First-principles data

Sn₉Ga (I4̄), wavelength: 633, thickness: 10 by r2SCAN meta-GGA => difference in %R between polarizations (λ = 633 nm) 0 points
Bi₆Ba₅O₁₈ (P1) by r2SCAN meta-GGA => difference in %R between polarizations (λ = 633 nm) 7 points, mean interband contribution to Im ε between 800 and 2500 nm 4.8, ⟨σ_abs⟩/V over the 700–1350 nm band for a small sphere in H₂O 16.5 μm² per μm³, ⟨σ_abs⟩/V over the 400–700 nm band for a small sphere in H₂O 8.6 μm² per μm³
Sc₄Ca₃O₈ (C2/m) by r2SCAN meta-GGA => difference in %R between polarizations (λ = 633 nm) 34 points, mean interband contribution to Im ε between 800 and 2500 nm 8.8, ⟨σ_abs⟩/V over the 700–1350 nm band for a small sphere in H₂O 37.3 μm² per μm³, ⟨σ_abs⟩/V over the 400–700 nm band for a small sphere in H₂O 10.6 μm² per μm³
Nd₃N₂S (P3̄m1) by r2SCAN meta-GGA => difference in %R between polarizations (λ = 633 nm) 29 points, mean interband contribution to Im ε between 800 and 2500 nm 7.9, ⟨σ_abs⟩/V over the 700–1350 nm band for a small sphere in H₂O 22.6 μm² per μm³, ⟨σ_abs⟩/V over the 400–700 nm band for a small sphere in H₂O 10.3 μm² per μm³
Nd₃ON₂ (P3̄m1) by r2SCAN meta-GGA => difference in %R between polarizations (λ = 633 nm) 23 points, mean interband contribution to Im ε between 800 and 2500 nm 11.9, ⟨σ_abs⟩/V over the 700–1350 nm band for a small sphere in H₂O 33.4 μm² per μm³, ⟨σ_abs⟩/V over the 400–700 nm band for a small sphere in H₂O 12.1 μm² per μm³
Li2MgHf6Zr3N12 (P-3m1) by r2SCAN meta-GGA => difference in %R between polarizations (λ = 633 nm) 10 points, mean interband contribution to Im ε between 800 and 2500 nm 3.4, ⟨σ_abs⟩/V over the 700–1350 nm band for a small sphere in H₂O 32.3 μm² per μm³, ⟨σ_abs⟩/V over the 400–700 nm band for a small sphere in H₂O 13.0 μm² per μm³
Bi₂La₂SrO₂ (I4/mmm) by r2SCAN meta-GGA => difference in %R between polarizations (λ = 633 nm) 44 points, a* minus b* in the CIE L*a*b* colour space 22
AlCu₄S₅ (I4̄) by r2SCAN meta-GGA => difference in %R between polarizations (λ = 633 nm) 11 points, mean interband contribution to Im ε between 800 and 2500 nm 13.8, ⟨σ_abs⟩/V over the 700–1350 nm band for a small sphere in H₂O 32.9 μm² per μm³, ⟨σ_abs⟩/V over the 400–700 nm band for a small sphere in H₂O 18.3 μm² per μm³
Hf2N2Cl (P-3m1) by r2SCAN meta-GGA => difference in %R between polarizations (λ = 633 nm) 29 points, mean interband contribution to Im ε between 800 and 2500 nm 14.8, ⟨σ_abs⟩/V over the 700–1350 nm band for a small sphere in H₂O 22.2 μm² per μm³, ⟨σ_abs⟩/V over the 400–700 nm band for a small sphere in H₂O 14.6 μm² per μm³
HfGaN₂ (P3m1) by r²SCAN+rVV10 => difference in %R between polarizations (λ = 633 nm) 15 points
rock-salt SiC (Fm-3m), wavelength: 633, thickness: 10 by r2SCAN meta-GGA => difference in %R between polarizations (λ = 633 nm) 0 points
Ca7Nb8O24 (Pm), wavelength: 633, thickness: 10 by r2SCAN meta-GGA => difference in %R between polarizations (λ = 633 nm) 15 points, ⟨σ_abs⟩/V over the 400–700 nm band for a small sphere in H₂O 5.0 μm² per μm³, ⟨σ_abs⟩/V over the 700–1350 nm band for a small sphere in H₂O 40.2 μm² per μm³, mean interband contribution to Im ε between 800 and 2500 nm 2.0
LaSrO₂ (I4₁/amd) by r2SCAN meta-GGA => difference in %R between polarizations (λ = 633 nm) 8 points, a* minus b* in the CIE L*a*b* colour space -1.0
ZrTe₂ (R3̄m) by r²SCAN+D4 => difference in %R between polarizations (λ = 633 nm) 29 points
Mn₂LuPbTe₈ (Amm2) by r²SCAN+rVV10 => difference in %R between polarizations (λ = 633 nm) 5 points, a* minus b* in the CIE L*a*b* colour space 5.0
HgSiN (P3̄m1), wavelength: 633, thickness: 10 by r²SCAN+rVV10 => difference in %R between polarizations (λ = 633 nm) 67 points
Bi₄Y₂Nd₄Sr₂O₆Te (I4/mmm) by r2SCAN meta-GGA => difference in %R between polarizations (λ = 633 nm) 29 points, a* minus b* in the CIE L*a*b* colour space 47
La3Th4N7 (R3) by r2SCAN meta-GGA => difference in %R between polarizations (λ = 633 nm) 5 points, a* minus b* in the CIE L*a*b* colour space 42
Sc₄Y₃Se₈ (R3̄m) by r2SCAN meta-GGA => difference in %R between polarizations (λ = 633 nm) 3 points, mean interband contribution to Im ε between 800 and 2500 nm 5.6, ⟨σ_abs⟩/V over the 700–1350 nm band for a small sphere in H₂O 28.1 μm² per μm³, ⟨σ_abs⟩/V over the 400–700 nm band for a small sphere in H₂O 13.8 μm² per μm³
TaHg₄Bi₂F₁₂ (P1), wavelength: 633, thickness: 10 by r²SCAN+rVV10 => difference in %R between polarizations (λ = 633 nm) 78 points
La₂Sb₂O₇ (Fd3̄m) by r2SCAN meta-GGA => difference in %R between polarizations (λ = 633 nm) 0 points
Nd14Bi6O15 (Immm) by r2SCAN meta-GGA => difference in %R between polarizations (λ = 633 nm) 66 points, a* minus b* in the CIE L*a*b* colour space 37
Ta₃BaO₈ (Cmmm) by r2SCAN meta-GGA => difference in %R between polarizations (λ = 633 nm) 5 points, mean interband contribution to Im ε between 800 and 2500 nm 3.7, ⟨σ_abs⟩/V over the 700–1350 nm band for a small sphere in H₂O 28.1 μm² per μm³, ⟨σ_abs⟩/V over the 400–700 nm band for a small sphere in H₂O 1.2 μm² per μm³
GaBi₂O₆ (P4₂/mnm) by r2SCAN meta-GGA => difference in %R between polarizations (λ = 633 nm) 2 points, mean interband contribution to Im ε between 800 and 2500 nm 1.0, ⟨σ_abs⟩/V over the 700–1350 nm band for a small sphere in H₂O 11.8 μm² per μm³, ⟨σ_abs⟩/V over the 400–700 nm band for a small sphere in H₂O 4.7 μm² per μm³